SevenNet-0 (machine-learned potential) predicts that MgCd4S3Se2 (Cm) has a shear modulus (Hill average) of 24.58 GPa, a Young's modulus (Hill average) of 65.40 GPa, a Poisson's ratio (Hill average) of 0.331, a longitudinal speed of sound in a polycrystal of 4.158 km/s, a transverse speed of sound in a polycrystal of 2.092 km/s and an elastic Debye temperature of 251.1 K.